Relaxed structures from a DFT study of Ge on Al's site next to S on N's site in AlN (P63mc)

They can include metastable forms and reference structures, such as a clean host or a free molecule. Learned potentials proposed many of the starting structures, and made any amorphous part.

A periodic cell (Al149GeN149S, charge +2), relaxed in DD-r2SCAN (23.6% exact exchange):
300
Lattice="15.468 0 0 -7.734 13.3956 0 0 0 14.8518" pbc="T T T"
Al -0.001 1.788 -0.001
Al 3.092 1.788 -0.001
Al 6.185 1.782 0
Al 9.279 1.778 0.002
Al 12.374 1.782 0
Al -1.543 4.462 0.001
Al 4.634 4.462 0.001
Al 0.004 7.146 0
Al 3.087 7.146 0
Al 9.279 7.141 0.028
Al -1.539 9.829 0.004
Al 1.545 9.826 0
Al 4.63 9.829 0.004
Al -6.189 12.511 0.003
Al -3.09 12.508 0.001
Al 0.001 12.503 -0.001
Al 3.09 12.503 -0.001
Al 6.181 12.508 0.001
N -0.001 1.787 1.89
N 3.092 1.787 1.89
N 6.185 1.781 1.889
N 9.279 1.782 1.892
N 12.373 1.781 1.889
N 7.728 4.443 1.874
N 10.831 4.443 1.874
N -1.547 4.465 1.891
N 1.545 4.465 1.889
N 4.637 4.465 1.891
N 0.004 7.147 1.89
N 3.087 7.147 1.89
N -3.074 7.152 1.876
N 6.164 7.152 1.876
N -4.624 9.839 1.882
N -1.544 9.826 1.895
N 1.545 9.825 1.89
N 4.635 9.826 1.895
N 7.715 9.839 1.882
N -6.189 12.506 1.894
N -3.09 12.507 1.891
N 0 12.502 1.89
N 3.091 12.502 1.89
N 6.181 12.507 1.891
N 9.279 7.144 1.968
Al 7.675 6.217 2.411
Al 10.884 6.217 2.411
Al 9.279 8.991 2.405
Al 1.545 0.9 2.472
Al 4.638 0.896 2.471
Al 7.733 0.89 2.473
Al 10.826 0.89 2.473
Al 13.92 0.896 2.471
Al 0.002 3.572 2.472
Al 3.089 3.572 2.472
Al 6.177 3.56 2.469
Al 9.279 3.563 2.467
Al 12.382 3.56 2.469
Al -1.532 6.249 2.469
Al 1.545 6.25 2.471
Al 4.623 6.249 2.469
Al -3.083 8.933 2.465
Al 0.004 8.932 2.473
Al 3.087 8.932 2.473
Al 6.174 8.933 2.465
Al -4.635 11.628 2.467
Al -1.543 11.613 2.473
Al 1.545 11.61 2.472
Al 4.634 11.613 2.473
Al 7.726 11.628 2.467
N 7.692 6.228 4.299
N 10.867 6.228 4.299
N 9.279 8.976 4.3
N 1.545 0.896 4.365
N 4.637 0.894 4.362
N 7.733 0.893 4.365
N 10.825 0.893 4.365
N 13.922 0.894 4.362
N 0.001 3.572 4.364
N 3.09 3.572 4.364
N 6.18 3.567 4.362
N 9.279 3.578 4.366
N 12.379 3.567 4.362
N -1.54 6.25 4.363
N 1.545 6.25 4.361
N 4.631 6.25 4.363
N -3.1 8.928 4.371
N -0.002 8.932 4.366
N 3.093 8.932 4.366
N 6.191 8.928 4.371
N -4.64 11.618 4.366
N -1.548 11.609 4.366
N 1.545 11.61 4.363
N 4.639 11.609 4.366
N 7.731 11.618 4.366
Al 9.279 7.14 4.458
Al -0.002 1.789 4.945
Al 3.093 1.789 4.945
Al 6.185 1.779 4.941
Al 9.279 1.783 4.947
Al 12.374 1.779 4.941
Al -1.542 4.461 4.943
Al 1.545 4.466 4.945
Al 4.633 4.461 4.943
Al 7.723 4.453 4.932
Al 10.836 4.453 4.932
Al -3.08 7.137 4.932
Al 0.007 7.146 4.942
Al 3.084 7.146 4.942
Al 6.171 7.137 4.932
Al -4.638 9.838 4.896
Al -1.542 9.827 4.944
Al 1.545 9.827 4.945
Al 4.633 9.827 4.944
Al 7.728 9.838 4.896
Al -6.189 12.515 4.941
Al -3.087 12.511 4.94
Al 0.002 12.503 4.946
Al 3.089 12.503 4.946
Al 6.177 12.511 4.94
N -0.003 1.785 6.839
N 3.094 1.785 6.839
N 6.183 1.767 6.834
N 9.279 1.786 6.841
N 12.376 1.767 6.834
N 7.706 4.426 6.838
N 10.853 4.426 6.838
N -1.545 4.463 6.842
N 1.545 4.466 6.839
N 4.636 4.463 6.842
N -3.044 7.141 6.839
N 6.135 7.141 6.839
S 9.279 7.128 6.756
N 0.016 7.152 6.834
N 3.075 7.152 6.834
N -1.555 9.826 6.84
N 1.545 9.829 6.838
N 4.646 9.826 6.84
N -4.641 9.863 6.842
N 7.732 9.863 6.842
N -6.189 12.508 6.842
N -3.085 12.508 6.834
N 0.001 12.501 6.838
N 3.09 12.501 6.838
N 6.176 12.508 6.834
Al 1.545 0.91 7.425
Al 4.639 0.895 7.424
Al 7.734 0.887 7.423
Al 10.824 0.887 7.423
Al 13.92 0.895 7.424
Al 6.157 3.525 7.424
Al 12.402 3.525 7.424
Al 0.006 3.569 7.424
Al 3.085 3.569 7.424
Al 9.279 3.559 7.434
Al -1.489 6.245 7.426
Al 4.58 6.245 7.426
Al 1.545 6.25 7.424
Al -3.061 8.919 7.442
Al 0.006 8.935 7.422
Al 3.085 8.935 7.422
Al 6.152 8.919 7.442
Al -1.539 11.615 7.425
Al 1.545 11.611 7.424
Al 4.63 11.615 7.425
Al -4.621 11.683 7.436
Al 7.712 11.683 7.436
Al 7.469 6.099 7.538
Al 11.09 6.099 7.538
Ge 9.279 9.168 7.515
N 1.545 0.893 9.314
N 4.637 0.893 9.313
N 7.732 0.893 9.314
N 10.827 0.893 9.314
N 13.922 0.893 9.313
N 0 3.572 9.314
N 3.091 3.572 9.314
N 6.184 3.57 9.316
N 9.279 3.577 9.325
N 12.375 3.57 9.316
N -1.546 6.253 9.317
N 1.545 6.251 9.314
N 4.637 6.253 9.317
N -3.102 8.929 9.323
N -0.002 8.93 9.312
N 3.093 8.93 9.312
N 6.193 8.929 9.323
N 9.279 8.963 9.34
N -4.642 11.611 9.317
N -1.55 11.61 9.315
N 1.545 11.61 9.314
N 4.641 11.61 9.315
N 7.733 11.611 9.317
N 7.708 6.24 9.361
N 10.851 6.24 9.361
Al -0.001 1.789 9.903
Al 3.092 1.789 9.903
Al 6.185 1.779 9.905
Al 9.279 1.777 9.902
Al 12.374 1.779 9.905
Al 7.727 4.434 9.941
Al 10.832 4.434 9.941
Al -1.542 4.462 9.905
Al 1.545 4.465 9.902
Al 4.633 4.462 9.905
Al 0.007 7.147 9.906
Al 3.084 7.147 9.906
Al 9.279 7.113 9.922
Al -3.067 7.151 9.945
Al 6.158 7.151 9.945
Al -1.536 9.83 9.905
Al 1.545 9.826 9.901
Al 4.627 9.83 9.905
Al -6.189 12.515 9.913
Al -3.085 12.512 9.909
Al 0.001 12.503 9.902
Al 3.09 12.503 9.902
Al 6.176 12.512 9.909
Al -4.599 9.855 9.953
Al 7.69 9.855 9.953
N -0.001 1.786 11.791
N 3.092 1.786 11.791
N 6.186 1.785 11.791
N 9.279 1.784 11.79
N 12.373 1.785 11.791
N -1.548 4.466 11.791
N 1.545 4.466 11.79
N 4.639 4.466 11.791
N 7.733 4.464 11.815
N 10.826 4.464 11.815
N -3.092 7.147 11.817
N -0.001 7.146 11.792
N 3.092 7.146 11.792
N 6.183 7.147 11.817
N 9.279 7.152 11.795
N -4.644 9.824 11.815
N -1.549 9.824 11.791
N 1.545 9.824 11.789
N 4.64 9.824 11.791
N 7.735 9.824 11.815
N -6.189 12.503 11.795
N -3.096 12.502 11.793
N -0.002 12.502 11.79
N 3.093 12.502 11.79
N 6.187 12.502 11.793
Al 1.545 0.899 12.38
Al 4.638 0.895 12.379
Al 7.732 0.891 12.378
Al 10.826 0.891 12.378
Al 13.921 0.895 12.379
Al 0.001 3.572 12.378
Al 3.09 3.572 12.378
Al 6.177 3.566 12.384
Al 9.279 3.56 12.39
Al 12.382 3.566 12.384
Al -1.537 6.246 12.385
Al 4.627 6.246 12.385
Al 1.545 6.25 12.378
Al 7.73 6.25 12.397
Al 10.829 6.25 12.397
Al -3.083 8.935 12.395
Al 0.002 8.932 12.379
Al 3.089 8.932 12.379
Al 6.174 8.935 12.395
Al 9.279 8.931 12.411
Al -4.641 11.623 12.39
Al -1.545 11.612 12.38
Al 1.545 11.61 12.377
Al 4.636 11.612 12.38
Al 7.732 11.623 12.39
N 1.545 0.895 14.268
N 4.638 0.894 14.267
N 7.732 0.892 14.267
N 10.827 0.892 14.267
N 13.921 0.894 14.267
N 0 3.572 14.266
N 3.091 3.572 14.266
N 6.18 3.569 14.267
N 9.279 3.565 14.269
N 12.379 3.569 14.267
N -1.542 6.248 14.269
N 4.633 6.248 14.268
N 1.545 6.251 14.266
N 7.737 6.254 14.292
N 10.822 6.254 14.292
N -3.089 8.936 14.273
N -0.001 8.931 14.267
N 3.092 8.931 14.267
N 6.18 8.936 14.273
N 9.279 8.928 14.301
N -4.642 11.616 14.272
N -1.548 11.61 14.268
N 1.545 11.61 14.266
N 4.639 11.61 14.268
N 7.733 11.616 14.272
Al 7.729 4.448 14.841
Al 10.83 4.448 14.841
Al -3.079 7.149 14.842
Al 6.17 7.149 14.842
Al -4.628 9.836 14.848
Al 7.719 9.836 14.848
Al 1.545 4.465 14.85

A periodic cell (Al149GeN149S), relaxed in DD-r2SCAN (23.6% exact exchange):
300
Lattice="15.468 0 0 -7.734 13.3956 0 0 0 14.8518" pbc="T T T"
Al 3.101 1.786 -0.001
Al 6.196 1.777 0.012
Al 1.547 4.466 0.003
Al 4.643 4.463 0.003
Al 3.093 7.149 0.003
Al 6.185 7.144 0
Al 0.003 7.152 -0.001
Al 1.543 9.837 0.012
N 9.191 1.913 1.779
N 3.159 12.362 1.779
N -0.085 12.454 1.829
S 12.219 1.697 1.919
N 0.033 1.781 1.892
N 3.107 1.789 1.889
N 6.19 1.771 1.902
N -1.535 4.498 1.892
N 1.545 4.464 1.895
N 4.642 4.464 1.893
N 7.724 4.489 1.89
N 10.813 4.531 1.885
N 3.092 7.147 1.893
N 6.183 7.143 1.89
N -3.094 7.15 1.893
N 0.009 7.155 1.889
N 9.268 7.159 1.887
N -4.644 9.822 1.891
N -1.561 9.808 1.888
N 1.534 9.835 1.902
N 4.655 9.803 1.89
N 7.74 9.806 1.887
N -6.183 12.5 1.893
N -3.114 12.499 1.888
N 6.236 12.458 1.885
Al 7.752 0.835 2.5
Al 1.587 0.89 2.476
Al 4.65 0.889 2.476
Al 0.002 3.574 2.483
Al 3.098 3.573 2.475
Al 6.194 3.56 2.473
Al 9.273 3.61 2.469
Al -1.53 6.288 2.476
Al 1.55 6.256 2.475
Al 4.639 6.251 2.473
Al 7.725 6.26 2.475
Al 10.809 6.298 2.478
Al -3.098 8.933 2.477
Al 0.001 8.942 2.476
Al 3.086 8.943 2.473
Al 6.19 8.919 2.475
Al 9.281 8.931 2.476
Al -4.641 11.605 2.477
Al -1.577 11.593 2.465
Al 4.669 11.585 2.469
Al 7.765 11.571 2.478
Al 1.505 11.655 2.5
Al 14.11 0.77 2.563
Al 12.362 3.798 2.563
Ge 10.166 0.511 2.73
N 1.552 0.892 4.368
N 4.629 0.891 4.37
N 7.695 0.91 4.423
N 13.959 0.88 4.412
N -0.001 3.572 4.376
N 3.092 3.572 4.367
N 6.182 3.577 4.369
N 9.283 3.571 4.372
N 12.382 3.613 4.412
N -1.546 6.257 4.368
N 1.545 6.251 4.367
N 4.64 6.252 4.365
N 7.734 6.255 4.368
N 10.824 6.258 4.371
N -3.097 8.931 4.368
N -0.008 8.922 4.37
N 3.095 8.924 4.369
N 6.19 8.929 4.368
N 9.281 8.931 4.367
N -4.642 11.607 4.368
N -1.551 11.608 4.364
N 1.541 11.568 4.423
N 4.64 11.613 4.372
N 7.737 11.604 4.371
N 10.842 0.902 4.527
Al 4.639 4.469 4.949
Al 7.727 4.467 4.949
Al 3.095 7.142 4.949
Al 4.638 9.817 4.949
Al 0.026 1.793 4.982
Al 3.096 1.788 4.954
Al 6.162 1.796 4.966
Al 9.246 1.799 5.017
Al 12.403 1.803 4.969
Al -1.528 4.485 4.982
Al 1.552 4.469 4.953
Al 10.811 4.478 4.981
Al -3.094 7.149 4.955
Al 0.002 7.146 4.954
Al 6.184 7.143 4.951
Al 9.275 7.149 4.955
Al -4.641 9.824 4.953
Al -1.547 9.825 4.951
Al 1.542 9.798 4.966
Al 7.735 9.817 4.955
Al -6.183 12.501 4.955
Al -3.093 12.503 4.951
Al -0.001 12.503 4.961
Al 3.087 12.467 5.017
Al 6.189 12.483 4.981
N 3.09 1.789 6.844
N 1.549 4.467 6.843
N 4.636 4.468 6.841
N 7.729 4.469 6.841
N -3.093 7.145 6.843
N 0 7.141 6.844
N 3.094 7.14 6.841
N 6.185 7.143 6.841
N 9.278 7.146 6.843
N -4.642 9.823 6.842
N -1.548 9.821 6.842
N 4.641 9.818 6.841
N 7.734 9.821 6.843
N -6.187 12.504 6.843
N -3.097 12.503 6.842
N 0.009 1.79 6.862
N 6.171 1.794 6.857
N 9.269 1.797 6.888
N 12.392 1.797 6.862
N -1.539 4.472 6.862
N 10.824 4.47 6.862
N 1.545 9.806 6.857
N -0.006 12.5 6.854
N 3.096 12.488 6.888
N 6.189 12.498 6.862
Al 1.554 0.891 7.435
Al 4.634 0.893 7.43
Al 7.715 0.891 7.43
Al 10.833 0.897 7.424
Al 13.929 0.894 7.439
Al 0.009 3.578 7.438
Al 3.095 3.574 7.429
Al 6.181 3.577 7.429
Al 9.271 3.585 7.442
Al 12.379 3.58 7.439
Al -1.545 6.26 7.435
Al 1.548 6.252 7.429
Al 4.638 6.251 7.427
Al 7.73 6.254 7.425
Al 10.826 6.261 7.431
Al -3.095 8.932 7.426
Al -0.004 8.925 7.43
Al 3.094 8.923 7.429
Al 6.187 8.927 7.425
Al 9.281 8.931 7.428
Al -4.64 11.608 7.426
Al -1.552 11.607 7.427
Al 1.535 11.595 7.43
Al 4.646 11.595 7.442
Al 7.741 11.604 7.431
N 1.551 0.891 9.32
N 4.634 0.892 9.318
N 7.722 0.891 9.316
N 10.83 0.895 9.322
N 13.926 0.893 9.329
N 0.005 3.576 9.322
N 3.093 3.573 9.32
N 6.183 3.577 9.317
N 9.274 3.584 9.322
N 12.376 3.577 9.329
N -1.547 6.257 9.32
N 1.547 6.251 9.32
N 4.639 6.251 9.318
N 7.732 6.255 9.314
N 10.827 6.261 9.315
N -3.096 8.931 9.315
N -0.005 8.926 9.318
N 3.095 8.925 9.317
N 6.189 8.928 9.314
N 9.281 8.931 9.316
N -4.642 11.608 9.315
N -1.555 11.606 9.315
N 1.538 11.601 9.316
N 4.647 11.599 9.322
N 7.741 11.605 9.315
Al 0.01 1.79 9.897
Al 3.095 1.787 9.906
Al 6.179 1.789 9.897
Al 9.269 1.79 9.877
Al 12.376 1.788 9.899
Al -1.539 4.473 9.897
Al 1.551 4.468 9.908
Al 4.639 4.467 9.906
Al 7.724 4.472 9.901
Al 10.823 4.476 9.889
Al -3.094 7.149 9.903
Al 0.001 7.146 9.906
Al 3.094 7.143 9.906
Al 6.185 7.144 9.902
Al 9.277 7.147 9.9
Al -4.641 9.824 9.9
Al -1.549 9.821 9.899
Al 1.545 9.816 9.897
Al 4.641 9.812 9.901
Al 7.734 9.82 9.9
Al -6.184 12.501 9.903
Al -3.097 12.503 9.899
Al -0.007 12.499 9.892
Al 3.09 12.491 9.877
Al 6.194 12.493 9.889
N 0.014 1.792 11.783
N 3.095 1.788 11.796
N 6.178 1.79 11.782
N 9.263 1.795 11.76
N 12.377 1.788 11.807
N -1.535 4.475 11.783
N 1.549 4.467 11.798
N 4.638 4.466 11.796
N 7.723 4.472 11.785
N 10.823 4.48 11.77
N -3.093 7.146 11.791
N 0.002 7.145 11.796
N 3.093 7.143 11.796
N 6.185 7.143 11.791
N 9.277 7.147 11.789
N -4.641 9.823 11.79
N -1.549 9.818 11.785
N 1.545 9.814 11.782
N 4.64 9.811 11.785
N 7.733 9.82 11.789
N -6.186 12.503 11.791
N -3.1 12.505 11.785
N -0.007 12.499 11.776
N 3.092 12.483 11.76
N 6.197 12.492 11.77
Al 10.793 0.874 12.301
Al 13.95 0.875 12.328
Al 9.275 3.584 12.346
Al 12.373 3.606 12.328
Al 4.647 11.6 12.346
Al 1.554 0.892 12.377
Al 4.642 0.893 12.377
Al 7.721 0.891 12.354
Al 0.003 3.575 12.376
Al 3.095 3.573 12.381
Al 6.185 3.57 12.379
Al -1.545 6.259 12.377
Al 1.548 6.253 12.381
Al 4.639 6.251 12.38
Al 7.73 6.253 12.376
Al 10.824 6.26 12.372
Al -3.094 8.932 12.375
Al 0 8.933 12.377
Al 3.09 8.93 12.379
Al 6.186 8.927 12.376
Al 9.281 8.931 12.374
Al -4.64 11.609 12.375
Al -1.555 11.605 12.361
Al 1.538 11.601 12.354
Al 7.739 11.603 12.372
N 7.724 0.887 14.233
N 10.79 0.872 14.172
N 13.943 0.877 14.216
N 9.284 3.597 14.224
N 12.371 3.6 14.216
N -1.567 11.598 14.239
N 1.536 11.605 14.233
N 4.664 11.601 14.224
N 1.55 0.892 14.268
N 4.642 0.891 14.267
N -0.005 3.57 14.272
N 3.092 3.572 14.271
N 6.189 3.568 14.271
N -1.547 6.255 14.269
N 1.546 6.251 14.271
N 4.638 6.251 14.27
N 7.732 6.254 14.265
N 10.827 6.262 14.261
N -3.097 8.93 14.264
N -0.001 8.934 14.267
N 3.09 8.935 14.271
N 6.188 8.928 14.265
N 9.281 8.931 14.262
N -4.643 11.608 14.264
N 7.742 11.604 14.261
Al 12.355 1.775 14.534
Al 0.002 1.782 14.844
Al 9.268 1.804 14.786
Al -1.55 4.47 14.844
Al 7.736 4.466 14.849
Al 10.82 4.477 14.836
Al -3.095 7.149 14.85
Al 9.276 7.148 14.846
Al -4.641 9.823 14.849
Al -1.55 9.824 14.848
Al 4.642 9.825 14.849
Al 7.735 9.818 14.846
Al -6.184 12.499 14.85
Al -3.095 12.5 14.848
Al -0.019 12.492 14.819
Al 3.102 12.483 14.786
Al 6.193 12.491 14.836

A periodic cell (Al149GeN149S, charge -1, net moment 1 μB), relaxed in DD-r2SCAN (23.6% exact exchange):
300
Lattice="15.468 0 0 -7.734 13.3956 0 0 0 14.8518" pbc="T T T"
Al 0 1.786 0.001
Al 3.092 1.781 0
Al 6.184 1.772 0.003
Al 12.377 1.783 0
Al -1.543 4.464 0
Al 1.541 4.462 0.003
Al -0.005 7.146 0.009
Al 3.07 7.151 0.001
Al -4.63 9.832 0.003
Al -1.548 9.825 0.003
Al 1.539 9.828 0.007
Al 4.622 9.84 0.001
Al -6.184 12.506 0
Al -3.094 12.502 0.002
Al -0.003 12.503 0.003
Al 3.09 12.506 0.009
Al 6.186 12.509 0.003
N 7.735 4.445 1.826
N 9.299 7.153 1.826
N 0.001 1.785 1.891
N 3.092 1.78 1.89
N 6.187 1.767 1.885
N 9.282 1.768 1.88
N 12.377 1.78 1.887
N 4.623 4.445 1.866
N -1.541 4.466 1.887
N 1.544 4.465 1.893
N 10.843 4.456 1.869
N -0.004 7.147 1.898
N 6.178 7.149 1.876
N -3.078 7.152 1.88
N 3.066 7.156 1.881
N -4.625 9.833 1.885
N -1.545 9.826 1.894
N 1.541 9.827 1.898
N 4.616 9.841 1.881
N 7.743 9.848 1.866
N -6.183 12.506 1.89
N -3.092 12.501 1.892
N -0.001 12.5 1.894
N 3.089 12.504 1.898
N 6.186 12.505 1.893
Al 6.184 3.565 2.425
Al 9.288 3.565 2.425
Al 4.607 6.233 2.394
Al 7.764 6.234 2.358
Al 10.837 6.248 2.426
Al 9.285 8.936 2.425
Al 6.187 8.968 2.394
Al 1.547 0.893 2.475
Al 4.641 0.89 2.477
Al 7.736 0.891 2.478
Al 10.827 0.895 2.478
Al 13.921 0.894 2.477
Al -0.001 3.571 2.477
Al 3.088 3.564 2.474
Al 12.381 3.568 2.466
Al -1.55 6.25 2.478
Al 1.537 6.251 2.48
Al -3.091 8.929 2.478
Al -0.003 8.932 2.482
Al 3.087 8.934 2.479
Al -4.638 11.61 2.478
Al -1.547 11.609 2.48
Al 1.544 11.611 2.482
Al 4.636 11.618 2.48
Al 7.737 11.618 2.474
N 7.765 6.233 4.229
N 6.166 3.564 4.306
N 9.301 3.563 4.302
N 12.394 3.561 4.346
N 4.604 6.226 4.276
N 10.845 6.238 4.302
N 6.19 8.974 4.276
N 9.277 8.952 4.306
N 1.547 0.893 4.364
N 4.64 0.89 4.366
N 7.737 0.897 4.369
N 10.83 0.895 4.366
N 13.925 0.892 4.367
N 0.003 3.569 4.367
N 3.085 3.565 4.363
N -1.548 6.248 4.366
N 1.542 6.25 4.37
N -3.095 8.925 4.369
N 0 8.931 4.372
N 3.097 8.928 4.375
N -4.638 11.611 4.366
N -1.546 11.609 4.37
N 1.546 11.609 4.372
N 4.639 11.614 4.37
N 7.736 11.62 4.363
Al 6.189 7.143 4.579
Al 7.736 4.45 4.847
Al 9.294 7.149 4.848
Al 3.094 1.782 4.947
Al 6.189 1.796 4.944
Al 12.377 1.786 4.949
Al -1.546 4.462 4.949
Al 4.64 4.46 4.922
Al 10.838 4.459 4.912
Al 3.099 7.137 4.945
Al -4.648 9.816 4.944
Al 4.65 9.822 4.945
Al 7.738 9.825 4.922
Al -6.183 12.504 4.947
Al 0.001 1.785 4.95
Al 9.284 1.805 4.955
Al 1.545 4.462 4.951
Al -3.108 7.132 4.955
Al -0.008 7.143 4.952
Al -1.552 9.821 4.955
Al 1.547 9.823 4.958
Al -3.093 12.502 4.953
Al -0.001 12.508 4.955
Al 3.09 12.51 4.952
Al 6.189 12.505 4.951
N 7.733 4.304 6.672
N 9.418 7.225 6.672
N 0.005 1.783 6.842
N 3.089 1.77 6.839
N 6.177 1.779 6.838
N 9.297 1.788 6.846
N 12.387 1.774 6.841
N 4.604 4.428 6.829
N 10.889 4.429 6.789
N -1.531 4.459 6.841
N 1.543 4.459 6.847
N -3.088 7.129 6.846
N -0.019 7.147 6.841
N 3.036 7.137 6.847
S 6.231 7.119 6.775
N -4.639 9.835 6.838
N -1.552 9.823 6.844
N 1.544 9.825 6.848
N 4.617 9.876 6.847
N 7.747 9.873 6.829
N -6.176 12.514 6.839
N -3.092 12.501 6.842
N -0.002 12.507 6.844
N 3.081 12.517 6.841
N 6.19 12.508 6.847
Al 1.549 0.892 7.428
Al 4.643 0.889 7.423
Al 7.742 0.909 7.421
Al 10.827 0.904 7.428
Al 13.926 0.896 7.429
Al 3.076 3.538 7.428
Al 0 3.566 7.429
Al 6.197 3.578 7.406
Al 9.31 3.602 7.443
Al 12.392 3.561 7.418
Al -1.557 6.246 7.428
Al 1.499 6.247 7.43
Al 10.816 6.21 7.443
Al -3.104 8.915 7.421
Al -0.008 8.931 7.427
Al 3.09 8.932 7.434
Al 9.28 8.919 7.406
Al -4.636 11.608 7.423
Al -1.548 11.61 7.425
Al 1.542 11.616 7.427
Al 7.754 11.642 7.428
Al 4.62 11.653 7.43
Al 4.444 6.139 7.517
Al 6.186 9.157 7.517
Ge 8.276 5.937 7.647
N 1.548 0.892 9.318
N 4.64 0.895 9.315
N 7.734 0.89 9.317
N 10.834 0.888 9.319
N 13.926 0.892 9.32
N 0.002 3.568 9.32
N 3.098 3.571 9.322
N 6.203 3.59 9.312
N 12.377 3.57 9.315
N -1.539 6.248 9.319
N 1.536 6.249 9.32
N -3.091 8.931 9.317
N -0.003 8.931 9.319
N 3.09 8.932 9.329
N 9.273 8.907 9.312
N -4.642 11.608 9.315
N -1.548 11.61 9.316
N 1.545 11.611 9.319
N 4.637 11.62 9.32
N 7.737 11.606 9.322
N 9.286 3.54 9.361
N 4.604 6.248 9.368
N 10.857 6.263 9.361
N 6.172 8.964 9.368
Al 0.002 1.785 9.904
Al 3.096 1.783 9.903
Al 6.192 1.794 9.895
Al 9.285 1.772 9.916
Al 12.374 1.788 9.901
Al -1.548 4.464 9.901
Al 1.546 4.463 9.905
Al 4.654 4.456 9.934
Al 10.822 4.468 9.914
Al -3.079 7.147 9.916
Al -0.007 7.145 9.906
Al 3.063 7.151 9.937
Al -4.645 9.815 9.895
Al -1.551 9.826 9.9
Al 1.538 9.828 9.905
Al 4.619 9.846 9.937
Al 7.748 9.816 9.934
Al -6.183 12.502 9.903
Al -3.094 12.502 9.898
Al -0.004 12.505 9.9
Al 3.089 12.508 9.906
Al 6.189 12.504 9.905
Al 7.749 4.454 10.013
Al 9.298 7.137 10.013
Al 6.136 7.174 10.026
N 7.69 6.277 10.148
N 0.001 1.785 11.794
N 3.09 1.783 11.792
N 6.175 1.767 11.787
N 9.292 1.755 11.805
N 12.378 1.782 11.793
N -1.541 4.463 11.793
N 1.543 4.464 11.794
N 4.635 4.462 11.819
N 10.836 4.46 11.809
N -0.003 7.148 11.794
N 3.053 7.15 11.816
N -3.061 7.15 11.805
N -4.63 9.844 11.787
N -1.546 9.828 11.791
N 1.538 9.828 11.795
N 7.734 9.829 11.819
N 4.615 9.856 11.816
N -6.186 12.507 11.792
N -3.093 12.502 11.788
N -0.003 12.499 11.791
N 3.089 12.503 11.794
N 6.186 12.506 11.794
N 7.734 4.346 11.908
N 6.049 7.224 11.922
N 9.384 7.203 11.908
Al 7.716 6.262 12.148
Al 1.546 0.893 12.378
Al 4.637 0.886 12.374
Al 7.731 0.89 12.375
Al 10.833 0.886 12.382
Al 13.923 0.895 12.378
Al 6.175 3.54 12.411
Al 9.3 3.539 12.403
Al -0.001 3.569 12.378
Al 3.085 3.566 12.379
Al 12.38 3.569 12.376
Al -1.538 6.25 12.382
Al 1.525 6.248 12.387
Al 4.592 6.254 12.425
Al 10.866 6.251 12.403
Al -3.093 8.934 12.375
Al -0.006 8.932 12.379
Al 3.081 8.938 12.388
Al 6.16 8.971 12.425
Al 9.303 8.957 12.411
Al -4.636 11.616 12.374
Al -1.548 11.61 12.376
Al 1.542 11.613 12.379
Al 4.632 11.63 12.387
Al 7.735 11.619 12.379
N 7.726 6.256 14.206
N 1.545 0.894 14.268
N 4.635 0.887 14.265
N 7.731 0.887 14.265
N 10.834 0.887 14.27
N 13.924 0.894 14.267
N 6.162 3.549 14.286
N 0 3.569 14.267
N 3.076 3.562 14.264
N 9.306 3.552 14.283
N 12.39 3.563 14.264
N -1.539 6.248 14.27
N 1.532 6.247 14.273
N 4.606 6.24 14.307
N 10.858 6.239 14.283
N -3.09 8.936 14.265
N -0.003 8.931 14.272
N 3.082 8.937 14.273
N 6.179 8.965 14.307
N 9.288 8.963 14.286
N -4.638 11.617 14.265
N -1.548 11.61 14.268
N 1.545 11.611 14.272
N 4.636 11.624 14.273
N 7.734 11.629 14.264
Al 9.282 1.775 14.85
Al 4.624 4.448 14.844
Al 7.735 4.471 14.771
Al 10.842 4.457 14.844
Al -3.084 7.148 14.85
Al 6.193 7.141 14.792
Al 9.276 7.14 14.771
Al 7.741 9.846 14.844
